First-principles data

r²SCAN gives tantalum-site molybdenum (Mo_{Ta}) in L12 Co3Ta (1 in 8) a D(E) averaged from about 0.4 eV below to about 0.4 eV above EF of 0.789 states/eV per atom. r2SCAN+SOC predicts that a neutral molybdenum monovacancy (V_{Mo}) (site 1 of 4) in Mo6NbTi (Amm2) (32-atom cell) has a D(E) averaged from about 0.4 eV below to about 0.4 eV above EF of 0.733 states/eV per atom. PET-OMAD-S (machine-learned potential) predicts that a neutral selenium monovacancy (V_{Se}) (site 3 of 4) in Hg4CdSSe4 (Imm2) (30-atom cell, from the pure elements) has a ΔEf of 1.77 eV. mBEEF gives antimony-site arsenic (As_{Sb}) in AlHf4C2Sb (P-6m2) (1 in 4) (remark: doubtful: it includes the strain energy of another functional's geometry) a substitutional energy of -0.51 eV. HSE gives the (100) surface plane of CdBaAsF (P4/nmm) (8.8 Å film) a VBM depth below vacuum of 3.93 eV. r²SCAN predicts that the (100) surface plane of RhSr2BaO5 (Immm) (5.7 Å film) has a D(E) averaged from about 0.2 eV below to about 0.2 eV above EF of 0.255 states/eV per atom, a spin polarisation in the vicinity of the Fermi level of -82.52 % and a maximum local spin moment of 1.283 μB. rVV10 predicts that a neutral Bi vacancy (site 2 of 3) in Bi3SbSTe5 (Cm) (30-atom cell) (remark: doubtful) has a total spin magnetic moment of the cell of 0.963 μB. HSE gives the (10-10) surface of Zr3PtNi2Zn3 (P-62m) (6.0 Å film) (remark: doubtful: it includes the strain energy of another functional's geometry) a surface energy γ of 2.15 J m⁻². GGA-PBEsol gives the (010) surface plane of manganese carbonate (P2/c) (14.3 Å film) (remark: not the ground state) a maximum local spin moment of 4.318 μB. HSE06+D3 gives PtHgCl6 (C2/m) a volume of 25.7 A^3/atom. r²SCAN predicts that a neutral phosphorus monovacancy (V_{P}) (site 3 of 4) in Al4CdP4Se (R3m) (40-atom cell) has an average nearest-neighbor outward relaxation at the defect site of -0.130 Å and a largest displacement of a host atom of 0.335 Å. PBEsol+U predicts that a neutral oxygen monovacancy (v_{O}) (site 5 of 5) in vanadium pentoxide (Cc) (28-atom cell) has a theoretical HOMO-LUMO gap of 0.979 eV. HSE predicts that a neutral phosphorus monovacancy (V_{P}) (site 1 of 4) in Al3NP2 (P3m1) (48-atom cell) has a theoretical maximum gap around the Fermi energy of 0.727 eV, a theoretical HOMO-LUMO gap of 0.000 eV and a maximum local spin moment of 0.064 μB. r²SCAN predicts that Cl substituting for B in Mo3B2 (P4/mbm) (1 in 12) has an a of 6.082 Å, a lattice parameter c of 3.181 Å, an average distance from the dopant atom to the nearest neighboring atom of 2.276 Å and a ΔV_atom/V_atom of 3.135 %. HSEsol gives Mo3W2Nb2C7 (P3m1) a D(E) averaged from about 0.4 eV below to about 0.4 eV above EF of 0.269 states/eV per atom. rVV10 predicts that a neutral V-on-W antisite (site 1 of 2) in W2MoVTe8 (P3m1) (36-atom cell) (remark: doubtful: the moment doesn't fit the electron count, so bands are partly filled on this k-mesh) has a total spin magnetic moment of the cell of 3.607 μB and a maximum local spin moment of 1.036 μB. LAK predicts that a neutral tellurium monovacancy (V_{Te}) (next to 4 Ni) in Ni5AuTe8 (I-4m2) (28-atom cell, from the pure elements) (remark: doubtful: it includes the strain energy of another functional's geometry) has a ΔEf of 1.52 eV. TASK predicts that Bi2ZnBa2 (Cmc2_1) has a theoretical E_gap of 0.58 eV. BEEF-vdW predicts that Sn2In3AlMn6Zr (P-6m2) has a D(E) averaged from about 0.4 eV below to about 0.4 eV above EF of 0.990 states/eV per atom, a spin polarisation in the vicinity of the Fermi level of -34.53 % and a maximum local spin moment of 2.881 μB. r2SCAN+SOC predicts that a neutral native tin interstitial (Sn_{i}) in Sn2Zn (Fm-3m) (24-atom cell) (remark: doubtful) has a D(E) averaged from about 0.4 eV below to about 0.4 eV above EF of 0.447 states/eV per atom. r2SCAN+SOC gives Ta5VSn2 (P-4m2) a D(E) averaged from about 0.4 eV below to about 0.4 eV above EF of 1.013 states/eV per atom. r²SCAN gives Fe substituting for Ni (next to 4 Cu and 8 Ni) in Ni3Cu (C2/m) (1 in 27) (remark: doubtful: it includes the strain energy of another functional's geometry) a substitutional energy of -0.29 eV. PBEsol+DMFT gives silicon-site molybdenum (Mo_{Si}) (site 1 of 3) in 6H-silicon carbide (16.7% Mo) a largest local d moment surviving at long times in the paramagnet of 0.123 μB and a largest unscreened (instantaneous) d-shell local moment of 1.742 μB. HSE gives the (100) surface plane of PtTe5 (Cmmm) (8.2 Å film) a work function Φ of 4.83 eV.